Co2NiCuAl4 (P4mm, No. 99), Ni-site Pd, site fraction 1/4 by PET-OMat-S (machine-learned potential) => ΔE_sub -0.20 eV
β-MoSi2, Si-site Nb, site fraction 1/18 by HSE06 (remark: doubtful: it includes the strain energy of another functional's geometry) => ΔE_sub 2.52 eV
CdZnO2 (P2, No. 3), Cd-site Ga (site 2 of 2), site fraction 1/6 by LAK (remark: doubtful: it includes the strain energy of another functional's geometry) => ΔE_sub -1.12 eV
CaN6 (Fddd, No. 70), N-site As (2-fold site), site fraction 1/36 by PBEsol => ΔE_sub 3.47 eV
MgAg2GeS4 (Pmn2_1, No. 31), Ge-site Sn, site fraction 1/4 by OFR2 (remark: doubtful: it includes the strain energy of another functional's geometry) => ΔE_sub -0.05 eV
body-centered cubic Nb, Fe at a substitutional site, site fraction 1/32 by r²SCAN => ΔE_sub 0.65 eV
AlB2-type ZrB2, Zr-site Zn, site fraction 1/8 by r²SCAN => ΔE_sub 4.91 eV
GaAl7P8 (P-42m, No. 111), Al-site Hg (site 2 of 4), site fraction 1/14 by PBEsol+D3(BJ) (remark: doubtful: it includes the strain energy of another functional's geometry) => ΔE_sub 2.23 eV
epsilon-TiO, Ti-site Mg (6-fold site), site fraction 1/18 by HSE06 => ΔE_sub 1.19 eV
Pb5S2Se2Te (Cm, No. 8), Pb-site In (next to 3 S and 3 Se), site fraction 1/15 by vdW-DF2 (remark: doubtful: it includes the strain energy of another functional's geometry) => ΔE_sub 0.91 eV
MgYAg6 (C2/m), Ta substituting for Y, 1 in 4 by GAM (remark: doubtful: it includes the strain energy of another functional's geometry) => ΔE_sub 2.83 eV
Sc5C (R-3m, No. 166), C-site B, site fraction 1/4 by TM (remark: doubtful: it includes the strain energy of another functional's geometry) => ΔE_sub 1.66 eV
Mg2Zn5S7 (R3m), Cd substituting for Zn (site 5 of 5), 1 in 15 by r2SCAN+D4 => ΔE_sub 0.42 eV
MgLa2GeO6 (R-3), Y substituting for La, 1 in 8 by r2SCAN+D3(BJ)-ATM => ΔE_sub 0.34 eV
Hf2Zn2Ga (P4/mbm, No. 127), Ga-site Sn, site fraction 1/6 by AM05 (remark: doubtful: it includes the strain energy of another functional's geometry) => ΔE_sub 0.36 eV
BaTiO3 (Amm2, No. 38), Ti-site Ru, site fraction 1/6 by LDA (remark: doubtful: it includes the strain energy of another functional's geometry) => ΔE_sub 6.56 eV